First-principles data

1. Ir2AuTe4 (space group Fd-3m), neutral Ir vacancy (V_Ir), 56-atom cell, μ_i = μ_i(pure element): optB88-vdW (remark: doubtful: it includes the strain energy of another functional's geometry) formation energy E_f 0.92 eV
2. Hf2IrAl8 (space group P4/mmm), neutral O interstitial defect (O_i), 33-atom cell, μ_i = μ_i(pure element): SCAN (remark: doubtful: it includes the strain energy of another functional's geometry) formation energy E_f -3.42 eV